Within DFT (r2SCAN), the neutral He interstitial (He(i)) in ZrIn6 (space group #225) (28-atom simulation cell, In-rich chemical potentials) is found to have an E_f of 0.35 eV. WCo5 (space group #189) was studied in DFT (r2SCAN), where its calculated E_g equals 0.00 eV. ordered Ga0.2Al0.8P0.8As0.2 (010) (space group #44) (9.7 Å slab) was studied in PET-OMat-S (machine-learned potential), where its specific surface energy equals 0.87 J/m2. Within DFT (r2SCAN), PtAl4Si (10-10) (space group #166) (3.7 Å slab) is found to have an average distance from each atom to its closest neighbor of 2.462 Å, a distance between the top and bottom atomic planes of the slab of 2.798 Å and a shortest interatomic distance of 2.397 Å. Within BLYP, a substitutional As impurity at the Ge site (As(Ge)) (site 6 of 8) in SnGe2 (space group #8) (site fraction 1/24) is found to have a mean density of states in a window of roughly ±0.4 eV centred on E_F of 0.184 states/eV per atom. Within DFT (PBEsol), ordered RbAl0.75In0.25BiH (space group #156) is found to have a heat of formation of -0.25 eV atom⁻¹. The (010) surface of Cd4S3Te (space group Cm) (4.2 Å film) was studied in vdW-DF3-opt1 (remark: doubtful: it includes the strain energy of another functional's geometry), where its specific surface energy equals 0.35 J/m2. SrMg4 (space group #87) was studied in MACE-MPA-0 (machine-learned potential), where its heat of formation equals 0.00 eV atom⁻¹. Within TM, a substitutional Hf impurity at the Ti site (Hf(Ti)) in MgTiCu4In2 (space group #123) (site fraction 1/4) (remark: doubtful: it includes the strain energy of another functional's geometry) is found to have an energy of substitution of -0.12 eV. Within DFT (PBEsol), a (11-20)-oriented film of MgYPt4Al2 (thickness ≈ 9 Å, indices referred to the ordered cell, Cd substituted for the outermost Mg) is found to have a workfunction of 4.50 eV. Within r2SCAN+D3(BJ), Zr2ZnIn (110) (space group #123) (6.4 Å slab) is found to have a workfunction of 3.73 eV. Within DFT (PBEsol), MgPbSSe (space group #12) is found to have a hole effective mass (harmonic mean over directions) of 0.669 m₀. SmNi2Si2 (space group #139) was studied in DFT (r2SCAN), where its mean density of states in a window of roughly ±0.4 eV centred on E_F equals 1.184 states/eV per atom, its spin polarization around the Fermi energy equals 37.07 % and its max. atomic spin moment m_s equals 5.220 μ_B. Within hybrid DFT (HSE06), the (100) surface of Rb2MgCl2Br2 (space group I4/mmm) (5.0 Å film) is found to have an average distance from each atom to its closest neighbor of 2.733 Å, a distance between the top and bottom atomic planes of the slab of 3.408 Å and a shortest interatomic distance of 2.397 Å. KPrO2 (11-20) (space group #166) (3.6 Å slab) was studied in HISS, where its net spin moment equals 0.50 μ_B/atom. Within DFT (PBEsol), MoPt6Ni5 (001) (space group #71) (5.7 Å slab) is found to have a mean density of states in a window of roughly ±0.2 eV centred on E_F of 1.445 states/eV per atom, a spin polarization around the Fermi energy of -15.09 % and a max. atomic spin moment m_s of 0.335 μ_B.